{"formula": "Be substituting for Ta in amorphous Ta50C25N25", "case": "average over sites", "xc": "r2SCAN meta-GGA", "remark": "not checked against measurements; a learned potential made the glass; only 1 site gave a value; sites were chosen for an easy hop of the host's atom", "vacancy binding energy, E_b, with a neighbouring Ta vacancy (positive if attractive) [eV]": 0.27, "vacancy-mechanism activation energy referenced to Ta self-diffusion, ΔE_m − E_b with E_b positive for attraction [eV]": -1.31}
{"formula": "Ga on Ta's site in amorphous TaC", "case": "mean over sites", "xc": "PBEsol on r2SCAN geometries", "remark": "not checked against measurements; a learned potential made the glass; some hops differ from the host atom's; some hops don't start from their lowest state; sites were chosen for an easy hop of the host's atom", "vacancy binding energy, E_b, with a neighbouring Ta vacancy (positive if attractive) [eV]": 0.66}